DFT results

With r2SCAN+rVV10, we obtain for C11H11CdN3O8 [P-1, No. 2] an atomic volume of 9.7 A^3/atom.